First-principles data

With r2SCAN+rVV10, we obtain for tetragonal Cs₂EuI₄ [I4/mmm, no. 139] an energy above the hull (EAH) of 47 meV/atom, an E_coh per atom of 3.19 eV atom⁻¹, a mass per unit volume of 4.13 g cm⁻³ and a formation energy with SOC of -1.776 eV atom⁻¹.